First-principles data

1. orthorhombic CLi [Immm], nitrogen-for-carbon substitution, 1-in-16 doping, with -1.5% equibiaxial strain parallel to (100): DFT-PBE lattice constant a 3.601 Å, b lattice parameter 4.757 Å, c-axis length 5.286 Å, ⟨dNN⟩ at the dopant site 1.215 Å, lattice volume change on a per-atom basis -1.173 %
2. monoclinic Ge3N8Si3 [Pm]: DFT-PBE lattice constant a 7.866 Å, b lattice parameter 3.014 Å, c-axis length 7.896 Å, β angle of the conventional unit cell 119.7 deg
3. TiTaNbC3 [I4mm]: DFT (r2SCAN) lattice constant a 3.137 Å, c-axis length 13.28 Å
4. orthorhombic HfO4Si [Cmmm]: DFT-PBEsol lattice constant a 6.364 Å, b lattice parameter 6.529 Å, c-axis length 2.957 Å, density 7.314 g/cm3, mean NN distance 1.855 Å, separation of the closest pair of atoms 1.774 Å; vs experiment: HfO4Si (tetragonal, I41/amd): density 7 g/cm³ (298 K)